Q: What does HSE06 with spin–orbit coupling give for orthorhombic Bi3AsS6 (Cmc21, orthorhombic)?
A: The undoped conductivity over relaxation time (600 K) is 2.6e-05 ×10¹⁸ per Ω m s.

Q: What does HSE06 with spin–orbit coupling give for paraelectric antimony sulphoiodide?
A: The undoped conductivity over relaxation time (a, 900 K) is 1.2e-05 ×10¹⁸ per Ω m s, the undoped conductivity over relaxation time (b, 900 K) is 0.00011 ×10¹⁸ per Ω m s and the undoped conductivity over relaxation time (c, 900 K) is 5.1e-05 ×10¹⁸ per Ω m s.

Task: estimate the HSE06 with spin–orbit coupling result for tetragonal CuIn2AsS2 (I-4m2, tetragonal).
Answer: undoped conductivity over relaxation time (600 K) 0.011 ×10¹⁸ per Ω m s and undoped conductivity over relaxation time (900 K) 0.16 ×10¹⁸ per Ω m s

Task: estimate the HSE06 with spin–orbit coupling result for hexagonal LaTeF (P63/mmc, hexagonal).
Answer: undoped conductivity over relaxation time (600 K) 5e-06 ×10¹⁸ per Ω m s

Q: What does HSE06 with spin–orbit coupling give for tetragonal ordered Sr0.8Ca0.2Te (I4/mmm, tetragonal)?
A: The undoped conductivity over relaxation time (a, 900 K) is 1.7e-05 ×10¹⁸ per Ω m s and the undoped conductivity over relaxation time (c, 900 K) is 1.3e-05 ×10¹⁸ per Ω m s.

Task: estimate the r2SCAN with spin–orbit coupling result for TiNb2O7 (Cm) (remark: The holes are so heavy that they may hop rather than move in bands, which the calculation assumes).
Answer: undoped conductivity over relaxation time (900 K) 8.4e-05 ×10¹⁸ per Ω m s

Q: What does r2SCAN with spin–orbit coupling give for triclinic Fe(C4H4N8)(SCN)2·2H2O (P-1, triclinic) (remark: The undoped crystal's own electrons and holes change the coefficient by 10 μV/K or more up to 10¹⁹ per cm³ at 600 K and up to 10²⁰ at 900 K, and the second set's often at heavier doping and lower temperature too. Those values hang on the gap, and on giving electrons and holes the same relaxation time. r2SCAN usually makes a gap too narrow; The holes are so heavy that they may hop rather than move in bands, which the calculation assumes)?
A: The undoped conductivity over relaxation time (third, 300 K) is 4.4e-06 ×10¹⁸ per Ω m s.

Q: What does HSE06 with spin–orbit coupling give for triclinic SrLaTa2O3N3 (P1, triclinic)?
A: The undoped conductivity over relaxation time (900 K) is 3.4e-05 ×10¹⁸ per Ω m s.

Task: estimate the HSE06 with spin–orbit coupling result for orthorhombic BaCaMgP2 (Cmc21, orthorhombic).
Answer: undoped conductivity over relaxation time (600 K) 6.5e-06 ×10¹⁸ per Ω m s

Task: estimate the HSE06 with spin–orbit coupling result for trigonal Ba2SrTe3 (P-3m1, trigonal).
Answer: undoped conductivity over relaxation time (900 K) 3.1e-05 ×10¹⁸ per Ω m s

Q: What does r2SCAN with spin–orbit coupling give for orthorhombic indium sulphide (In2S3) (Cmc21, orthorhombic)?
A: The undoped conductivity over relaxation time (a, 900 K) is 0.00024 ×10¹⁸ per Ω m s, the undoped conductivity over relaxation time (b, 900 K) is 0.00025 ×10¹⁸ per Ω m s and the undoped conductivity over relaxation time (c, 900 K) is 0.00021 ×10¹⁸ per Ω m s.

Q: What does HSE06 with spin–orbit coupling give for orthorhombic hafnium pentatelluride (HfTe5) (Cmcm, orthorhombic)?
A: The undoped conductivity over relaxation time (600 K) is 5.5 ×10¹⁸ per Ω m s and the undoped conductivity over relaxation time (900 K) is 14 ×10¹⁸ per Ω m s.